{"compound": "Sc4B3Bi", "space_group": "P3", "method": "r2SCAN", "remark": "the magnetic order is undecided", "largest atomic moment [μB]": 1.04, "magnetisation [T]": 0.23, "size of the spin polarisation at Fermi level [%]": 25, "lead of parallel spins over the best other order [meV per magnetic atom]": 0.0}
{"compound": "SrTiC", "space_group": "P4/nmm", "method": "r2SCAN", "remark": "the magnetic order is undecided", "largest atomic moment [μB]": 0.07, "magnetisation [T]": 0.03, "size of the spin polarisation at Fermi level [%]": 2}
{"compound": "Zr5GaBi", "space_group": "Pm", "method": "r2SCAN", "remark": "the magnetic order is undecided", "largest atomic moment [μB]": 0.23, "magnetisation [T]": 0.01, "size of the spin polarisation at Fermi level [%]": 2, "lead of parallel spins over the best other order [meV per magnetic atom]": 0.0}
{"compound": "BaFeSi4O10", "space_group": "P21212", "method": "r2SCAN+U", "remark": "the magnetic order is undecided", "largest atomic moment [μB]": 3.39, "magnetisation [T]": 0.21, "lead of parallel spins over the best other order [meV per magnetic atom]": 0.0}